DFT results

[PBE] indium(I) chloride [Cmcm], (0 0 1) facet, thickness t = 15.8 Å: specific surface energy = 0.10 J/m^2
[PET-OMat-S (machine-learned potential)] PtGa4 [Ccce], (1 1 0) facet, thickness t = 5.0 Å: specific surface energy = 0.54 J/m^2
[PBE] Ta2WSi6 [C222], (0 0 1) facet, thickness t = 6.5 Å (remark: doubtful: it includes the strain energy of another functional's geometry): specific surface energy = 2.30 J/m^2
[PBEsol] RbAlO2 [Pna21], (010) surface, 11.9 Å film (remark: doubtful: it includes the strain energy of another functional's geometry): specific surface energy = 1.25 J/m^2